Calculated properties

compound  space group  case  functional  remark  result  experimental value
Ag6GaSb  Pmm2  -  PET-OMAD-S (machine-learned potential)  without LO-TO splitting  top zone-centre optical mode 164 cm⁻¹  -
W3MoSe6Te2  Pmm2  -  PET-OMat-S+D3(BJ) (machine-learned potential)  -  lowest zone-center optical phonon frequency (negative if imaginary) 22.24 cm⁻¹  -
MoReS2Se2  -  sheet  LDA+SOC  -  theoretical E_gap 0.0 eV  -
GeTe  Ibam, No. 72  -  MACE-MPA-0 (machine-learned potential)  doubtful: it includes the strain energy of another functional's geometry  formation enthalpy 0.0 eV atom⁻¹  GeTe (R3m): formation enthalpy -7.8 kcal/mol (298 K)
GaN  R-3m  -  PBE  -  relative energy vs. the sphalerite-type polymorph 523.0 meV per atom  -
ordered Hf0.5Ti0.5O2  Pc, No. 7  -  PBEsol  -  theoretical E_gap 3.1 eV  Hf0.5Ti0.5O2 (orthorhombic, Pbcn): optical gap 3.42 eV (film, annealed, indirect allowed transition, XPS Hf:Ti 0.38:0.62, optical absorption)
BaAl2HfO6  P4/mmm, No. 123  under 2.5 GPa  PBE  -  cell volume per atom 11 A^3/atom  -
AgSbTeSe  R3m, No. 160  keeping the AuSbTeSe lattice  r²SCAN  doubtful  D(E) averaged from about 0.2 eV below to about 0.2 eV above EF 0.099 states/eV per atom  -
Ga4Al2P5Sb  Cm  -1.6% biaxial strain in the (010) plane  PBEsol  -  effective mass of electrons 0.39 m₀  -
ordered Zr0.25Ti0.75O2  P2/m, No. 10  (010)-plane biaxial strain: -1%  SevenNet-l3i5+D3(BJ) (machine-learned potential)  -  cell volume per atom 11 A^3/atom  -
Pd3Ru2PtSi3  Amm2, No. 38  (001)-plane biaxial strain: +2%  MACE-MPA-0 (machine-learned potential)  -  elastic strain energy 7.323 meV per atom; average in-plane stress (tensile positive) 4.096 GPa  -
PbZrBr6  P312, No. 149  -  r2SCAN+D3(BJ)  -  formation enthalpy -1.6 eV atom⁻¹  -
MoVS2Se2  P-6m2, No. 187  -  PBE+D3(BJ)  -  D(E) averaged from about 0.2 eV below to about 0.2 eV above EF 0.246 states/eV per atom; spin polarization ratio near the Fermi energy -6.27 %; maximum local spin moment 0.778 Bohr magnetons  -
Zr3Ta3Pb4  Amm2, No. 38  -  PET-OMat-S (machine-learned potential)  -  formation enthalpy 0.3 eV atom⁻¹  -
RuPtGa2  P4/mmm, No. 123  -  PET-OMat-S (machine-learned potential)  -  C44 54.29 GPa; Hill-averaged Poisson ratio 0.352; longitudinal wave velocity of the polycrystalline aggregate 4.582 km s⁻¹; transverse sound velocity vt of the polycrystalline aggregate 2.192 km s⁻¹; elastic Debye temperature θD 301.2 K  -
W2Ti2SeSTe6  Pm  -0.75% biaxial strain in the (001) plane  rev-vdW-DF2  -  longest Te bond length in the first coordination shell 2.808 Å; (001) out-of-plane strain 0.488 %  -